First-principles data

With r2SCAN+U, we obtain for Ni2V2O7 [P21/c] a hydrostatic pressure coefficient of the energy gap of -8.9 meV/GPa, a computed V(dE_g/dV) of 1.02 eV, a computed logarithmic volume derivative of the minimum direct bandgap of 1.02 eV, a logarithmic volume derivative of the magnetic moment of 0.09 and a bulk modulus B of 115 GPa. With r2SCAN shifted to the HSE06 gap, we obtain for NaBi(SO4)2 [P21/m] a refractive index along the b axis at 589 nm of 1.74, a principal refractive index at 589 nm (42° from a) of 1.77 and a principal refractive index at 589 nm (axis inclined 48° to c) of 1.80. Calculations on Mg2NbBO6 [Pnma] with r2SCAN yield an average Bader charge of Mg of 1.76 e, an average Bader charge of Nb of 2.85 e, an average Bader charge of B of 2.42 e and an average Bader charge of O of -1.47 e. With r2SCAN, we obtain for Sr2ErReO6 [Fm-3m] an unscreened intraband plasma energy of 2.03 eV, an energy of the lowest-lying plasmon of 1.05 eV, an above-plasmon transparency window width of 2.65 eV, a percentage of solar radiation absorbed by an opaque slab of 81 %, a daylight transmittance of a 10 nm film of 97 % and an interband ε_2 averaged over 800–2500 nm of 0.18. Calculations on MnCu5 [C2/m] with r2SCAN yield a cell volume per atom of 12.0 A^3/atom. Calculations on Sc4P3S [Cmmm] with r2SCAN yield an elastic stiffness C11 of 196 GPa, an elastic stiffness C12 of 38.1 GPa, an elastic stiffness C13 of 75.0 GPa, an elastic stiffness C22 of 237 GPa, an elastic stiffness C23 of 38.8 GPa and an elastic stiffness C33 of 197 GPa. Calculations on AgNiNpO6 [P-31c] with r2SCAN+U yield a formation energy per atom of -1.58 eV per atom. With r2SCAN, we obtain for Ti4AuC2P [P-6m2] a shear modulus G of 81.6 GPa, a Young's modulus of 213 GPa, a Poisson's ratio ν of 0.30, a density of 6.95 g/cc, a bulk modulus B of 179 GPa and a universal anisotropy of 0.04. Calculations on BaMgIn2Al [I-4m2] with r2SCAN yield a density of states at the Fermi level of 0.32 per eV per atom. Calculations on Pd7SnBi2As2 [I4/mmm] with r2SCAN yield an average Bader charge of Pd of -0.28 e, an average Bader charge of Sn of 0.83 e, an average Bader charge of Bi of 0.45 e and an average Bader charge of As of 0.12 e. Calculations on Cm3AsS2 [Immm] with r2SCAN yield a M_tot of 0.00 μB per formula unit. Experimentally, TiSi2 (face-centred orthorhombic, Fddd) has a band gap of 0 eV (a metal, no gap). Calculations on TiSi2 [Pnma] with r2SCAN yield a computed energy band gap of 0.00 eV.